Simulation summary

| Compound | Space group | System | Method | Remark | Result |
|---|---|---|---|---|---|
| decomposition of surface-bound H2O to surface-bound OH and H on Ru(0001) with 2.9 coadsorbed CH2CHCH2 per nm² | - | in-plane cell area 1.02 nm² | optB88-vdW//rev-vdW-DF2 | the same calculation in rev-vdW-DF2 missed its lab check on clean surfaces' barriers | forward activation barrier from the adsorbed reactant 0.64 eV; ETS − E(separately adsorbed products) 1.16 eV |
| reaction TiCpCl3* → TiCpCl2* + Cl* on Al-terminated Al3Ti(110) precovered with 2.9 CH3CH(CH2)CH3 per nm² | - | in-plane cell area 1.4 nm² | harmonic transition-state theory on r2SCAN+rVV10//rev-vdW-DF2 | the same calculation in rev-vdW-DF2 missed its lab check on clean surfaces' barriers; the layer rearranges into a higher form than its reference, and a lower one may exist; the search may have missed a lower arrangement of the layer; any barrier to entering the layer is left out; may be too fast, as any rise to the separated fragments isn't counted | log10 of the reactive sticking coefficient at 300 °C, neglecting site blocking by the layer -0.2 |
| the reactant complex of the gas-phase ligand exchange ZrF4 + SiH(CH3)3 → ZrHF3 + SiF(CH3)3 | - | singlet | PW6B95-D3(BJ)//ωB97X-D3(BJ) | not checked against measurements | H_rel (298 K, separated reactants as zero) -31.3 kJ mol⁻¹ |
| ferroelectric LiTaO3 | R3c, rhombohedral | palladium interstitial | r2SCAN with HSE06 band edges | a lower state may be missing; a charge may not be stable; the guest may have taken a host atom's site; such peaks were too low in GaN | photoluminescence peak energy for radiative recombination of a conduction-band electron with the defect in charge state +3 1.72 eV |
| Ru1 Ti1 | Pm-3m, cubic | rhenium substituting for titanium | r2SCAN meta-GGA | not checked against measurements; may not be converged with the cell's size | dissolution energy of Re with elemental bulk Re and Ti as reference states 2.59 eV |
| Rh(hfac)(CO)2* → Rh(CF3C(O)CC(CF3)O)(CO)2* + H* on Rh(111) with 10.2 Si atoms nm⁻² preadsorbed | - | 1.57 nm² cell, hfac: hexafluoroacetylacetonate | rev-vdW-DF2 | this method missed its lab check on clean surfaces' barriers; the surface itself rearranges; the barrier may be too high, as the path starts above the reactants' lowest state | forward activation barrier from the adsorbed reactant 0.71 eV |
| p(2×1)-O/W(110) (0.5 ML, threefold hollow) | - | N atom (in C6H14N; bonded to 2 C, and to 2 W of the surface) of the adsorbed product of the step SiH3(NiPr2) → SiH3* + NiPr2*, adsorbed at a surface density of 0.88 × 10¹⁴ per cm² | r2SCAN ΔSCF on r2SCAN+rVV10 geometries | its lab check passed, but had no case like this; the product may have lower forms | N 1s BE (vs. EF, one-point calibration to experiment) 397.90 eV |
| GaN:Ca,Nb (16.7 and 8.33 cat%, respectively), layered hexagonal structure with the layers fixed flat | - | fully relaxed Ga36Ca8Nb4N48 supercell, one special quasi-random structure | r2SCAN meta-GGA | the same calculation in HSE06 missed its lab check | computed Eg (counting any defect levels) 1.32 eV |
| Lu_W in free-standing monolayer 2H-WSe2 | - | - | rev-vdW-DF2 | a lower bound, as the guest's own compounds aren't counted; not checked against measurements | zero-charge defect formation energy, tungsten-rich growth conditions, bulk hcp Lu as reference phase -0.03 eV; zero-charge defect formation energy, selenium-rich growth conditions, bulk hcp Lu as reference phase -1.51 eV |
| Mg1 Se8 Zn7 | F-43m, cubic | bismuth substituting for zinc, ordered alloy, Wyckoff position 4b, coordinated by 4 Se at an average distance of 2.47 Å | r2SCAN meta-GGA | - | minimum Bi–Se interatomic distance in charge state 0 2.79 Å; displacement of Bi from the lattice site in charge state 0 0.70 Å |
| tetragonal (P42/nmc) ZrO2 with Zn on 3.12% of the cation sites and compensating vacancies on 1.56% of the O sites | - | clamped to the polar phase's (111) plane at -2% biaxial strain, in its own lowest orientation, one quasi-random Zr31ZnO63 cell | r2SCAN+rVV10 | - | average length of bonds to Zn 1.989 Å |
| amorphous oxide of In and Zn in the atomic ratio 1:5 | - | O atom (bonded to 4 Zn; 3.90 Å from the defect) at interstitial H (charge +1; as a hydroxyl; nearest metals Zn at 2.4 Å, Zn at 2.4 Å, Zn at 2.6 Å, Zn at 2.6 Å and In at 2.7 Å) | r2SCAN meta-GGA | not checked against measurements; a learned potential made the glass; without the cell's charged background, about 0.2 eV higher per unit of positive charge; with the core hole its sign may differ | initial-state O 1s core-level binding energy shift relative to the O average in the defect-free film -0.02 eV; O 1s binding energy shift in the initial-state approximation, relative to the same atom without the defect 0.12 eV |
| amorphous oxide of In and Zn in the atomic ratio 2:1 | - | O atom (neighbours Zn at 1.92 Å (which has 4 O), In at 2.05 Å (5 O), In at 2.07 Å (6 O); 3.07 Å from the defect) at interstitial H (charge -1; as H on metal; nearest metals In at 1.8 Å, In at 2.0 Å, Zn at 2.9 Å, Zn at 3.1 Å and In at 3.4 Å) | r2SCAN meta-GGA | not checked against measurements; a learned potential made the glass; usually not the lowest form at this charge; without the cell's charged background, about 0.2 eV higher per unit of positive charge; with the core hole its sign may differ | initial-state O 1s core-level binding energy shift relative to the O average in the defect-free film -0.72 eV; O 1s binding energy shift in the initial-state approximation, relative to the same atom without the defect -0.52 eV |
| fluorinated monoclinic HfO2(-111) surface at a F coverage of 18.3 nm⁻² | - | ligand transfer F* + SiF2Cl2 → Cl* + SiF3Cl, which hands Cl to a top Hf atom (originally bonded to 5 F and 3 O), surface area of 1.31 nm² per cell | r2SCAN+rVV10 | not checked against measurements; the starting site has a lower form; the surface is metastable, as it has a lower form | adsorption energy before reaction (negative if bound) -0.55 eV; energy change from the separated reactants to the products as adsorbed, desorption not included -0.12 eV; E_rxn for the most stable form of the surface found, isolated reactants to isolated products -0.13 eV |
| cubic GaAs | - | hydrogen interstitial complexed with a gallium-on-arsenic antisite, total spin moment of 0 μB in the +1 charge state and 1 μB in the 0 charge state | HSE06 hybrid DFT | the spin is unsure; such values missed their lab check | emission FWHM at 0 K for electron capture in charge state +1 0.22 eV |
| a-InGaZnO (In:Ga:Zn = 2:3:1) | - | In atom (bonded to 5 O; to 4 O without the defect; 2.59 Å from the defect) at interstitial H (charge +1; as a hydroxyl; nearest metals Ga at 2.3 Å, Zn at 2.5 Å, In at 2.6 Å, Ga at 3.0 Å and In at 3.2 Å) | r2SCAN meta-GGA | not checked against measurements; a learned potential made the glass; without the cell's charged background, about 0.2 eV higher per unit of positive charge; with the core hole its sign may differ | initial-state In 1s core-level binding energy shift relative to the In average in the defect-free film 0.36 eV; In 1s binding energy shift in the initial-state approximation, relative to the same atom without the defect 0.07 eV |
| reconstructed clean β-Si3N4(0001) | - | one impact of a neutral 25 eV O atom, incidence along the surface normal, lateral distance 1.78 Å to the N atom 0.8 Å below the top and 0.46 Å to the Si atom 1.9 Å below the top, slab temperature 0 K, at peak projectile force | RPBE on r2SCAN geometries | not checked against measurements; one trajectory, not a mean | potential energy referenced to the undisturbed surface and a distant projectile 16.75 eV |
| GaN(0001) with three OH and one H2O per four outermost Ga atoms, one on each | - | surface O atom (bonded to H and Ga, and to In of the adsorbate; donating an H bond to O; level with the adsorbate-free surface's top heavy atom; one of 2 alike) beside the adsorbed product of the step O-H* + InMe3 → O-InMe2* + CH4, adsorbed at a surface density of 0.95 × 10¹⁴ per cm² | HSE06 ΔSCF on r2SCAN+rVV10 geometries | its lab check passed, but had no case like this; the slab has an unscreened polarization field; the surface is metastable, as it has a lower form; the slab's own field lowers the top's lines by roughly 0.2 eV against the substrate's; the product may have lower forms | EB(O 1s) (adsorbate-free surface E_vac = 0, calibrated to one experimental line) 536.54 eV |
| clean Ta(110) surface | - | surface Ta atom (bonded to 2 H and 10 Ta, and to Si of the adsorbate; 0.1 Å above the adsorbate-free surface's top heavy atom; one of 2 alike) beside reacted trisilylamine (split into H3NSi3 (on Ta) and 6 × H (on Ta)), adsorbed at a surface density of 0.81 × 10¹⁴ per cm² | r2SCAN ΔSCF on r2SCAN+rVV10 geometries | its lab check passed, but had no case like this; other products may be lower | Ta 4f7/2 BE (vs. EF, one-point calibration to experiment) 21.95 eV; Ta 4f7/2 binding energy shift relative to the substrate peak 0.38 eV; Ta 4f7/2 core-level shift excluding final-state screening, relative to the same line of the substrate 0.32 eV; ΔBE_final(Ta 4f7/2) vs. substrate peak 0.06 eV |
| rock-salt MgO | - | hydrogen interstitial complexed with lithium substituting for magnesium, charge 0, atom: Mg with 1 H at 1.99 Å and 6 O at 1.99 to 2.24 Å, 2.0 Å from the defect | r2SCAN ΔSCF | such values missed their lab check, which had only other elements; the frozen core may make Mg's shifts 10 to 20% too large | Mg 2p BE shift vs. pristine crystal 0.25 eV; initial-state component of the magnesium 2p XPS chemical shift, referenced to the defect-free host 0.28 eV; ΔEB(Mg 2p) due to final-state effects (vs. the pristine host) -0.03 eV |
| a Si dangling bond (backed by two Si and one Ge) with added OH near the interface of SiO2 on Si0.5Ge0.5(001) strained to Si | - | 0.8 Å into the Si0.5Ge0.5 from interface 2 | r2SCAN meta-GGA | one site in one model; shallow levels aren't counted; a lower structure may be missing; its depth differs with its charge | stable charge state q for EF anywhere in the Si0.5Ge0.5 band gap 0.00 e |
| orthorhombic Hf0.5Zr0.5O2 between TiN(111) electrodes with 5.6 more O per nm² | - | Ti atom (bonded to 5 N at 2.04 to 2.14 Å; 2.2 Å from the defect's centre; 2.3 Å into the electrode from the electrode's outer plane that the polarization points towards) at an N vacancy (3.5 Å into the electrode from the electrode's outer plane that the polarization points towards) in a stack | PBEsol ΔSCF on r2SCAN geometries | atoms' shifts narrowly missed their lab check; one small model of the interface; the oxide has a head-to-head domain wall | ΔEB(Ti 2p) relative to the same atom in the defect-free system -0.27 eV; Ti 2p core-level shift in the initial-state approximation, with respect to the same atom in the absence of the defect -0.32 eV; Ti 2p chemical shift due to final-state effects, relative to the same atom in the defect-free system 0.05 eV |
| bare Co(0001) surface | - | ordered monolayer of the thiol C6H5F9S (R-SH → RS* + ½ H2, R = 1H,1H,2H,2H-perfluorohexyl), 3.17 molecules per square nanometre, with 1 in the computational cell | optB88-vdW on rev-vdW-DF2 geometries | not checked against measurements; uncertain by about 0.2 μB | Δμ_spin of the ferromagnetic slab (coated − uncoated) -0.8 μB per molecule |
| hydroxylated (001) surface of anatase TiO2 with 4.7 terminal OH groups per nm² | - | surface Ti atom (bonded to 6 O; 1.4 Å below the adsorbate-free surface's top heavy atom) beside the adsorbed product of the step O-H* + Ti(OEt)4 → O-Ti(OEt)3* + EtOH, adsorbed at a surface density of 0.78 × 10¹⁴ per cm² | r2SCAN on r2SCAN+rVV10 geometries | the real surface's full reconstruction is left out; the product may have lower forms | ground-state q_Bader(Ti) 2.29 e; atoms-in-molecules (AIM) charge on Ti with the core vacancy present and its charge counted 2.09 e |